| formula | symmetry | case | method | maximum first-shell Hf–neighbour separation r_max [Å] | average transverse strain [%] |
|---|---|---|---|---|---|
| HfWZr2Si4 | Pm, #6 | -1% uniaxial strain along [010] | DFT-PBEsol | 2.861 | 0.344 |